Computed values

vanadium ruthenium germanide VRu3Ge2 in #123, (101) face, 11.3 Å thick layer
functional: DFT (r2SCAN)
mean nearest-neighbor separation: 2.497 angstrom
film thickness (nucleus to nucleus): 10.42 angstrom
shortest interatomic distance: 2.357 angstrom

KRuS3 in R-3m
functional: DFT (PBEsol)
volume: 22.2 Å³/atom

Al3InP2As2 in #156, neutral As-site vacancy (next to 3 Al and 1 In), 72 atoms per supercell
functional: r²SCAN+D4
remark: doubtful: the moment doesn't fit the electron count, so bands are partly filled on this k-mesh
calculated width of the largest electronic gap close to EF: 0.770 eV
calculated HOMO-LUMO gap: 0.000 eV

Hg4SiSe6 in Cc, Ge substituting for Si, 1 in 4
functional: DFT (r2SCAN)
remark: doubtful: it includes the strain energy of another functional's geometry
substitutional energy: 0.72 eV

InGa5P6 in Pmm2, Cd substituting for Ga (site 3 of 3), 1 in 10
functional: DFT-LDA
remark: doubtful: it includes the strain energy of another functional's geometry
substitutional energy: 1.55 eV

hafnium gallium nitride Hf6Ga2N in #164
functional: DFT (PBEsol)
reflectance at 589 nm: 52.05 %
n at 589 nm: 3.229
imaginary refractive index (589 nm): 3.008
n at 193 nm: 1.734
imaginary refractive index (193 nm): 2.159

CaPdBN in P4/nmm, (100) surface, 5.6 Å film
functional: SCAN+rVV10
remark: doubtful
workfunction: 3.47 eV

intermetallic FePt4Pd4(110) in #139, 17.4 Å thick layer
functional: hybrid DFT (HSE06)
remark: doubtful: it includes the strain energy of another functional's geometry
surface energy σ: 1.66 J m⁻²

bismuth iron aluminum oxide BiFeAl2O6 in #146, neutral O-site vacancy (4-fold site), relative to the pure elements, supercell of 40 atoms
functional: optB88-vdW
remark: not the ground state; doubtful: it includes the strain energy of another functional's geometry
defect formation energy: 3.52 eV

RbFeMo2O8 in P-3, (10-10) surface, 4.9 Å film
functional: AM05
remark: not the ground state
largest on-site spin moment: 2.555 Bohr magnetons

Mo3S5Te, neutral Mo-site vacancy (next to 5 S and 1 Te) in a sheet, 27 atoms per supercell
functional: HSEsol
remark: doubtful
VBM depth below vacuum: 5.31 eV

MgIn6Sn2 in P-3m1, (11-20) surface, 10.3 Å film
functional: DFT (PBEsol)
surface energy σ: 0.43 J m⁻²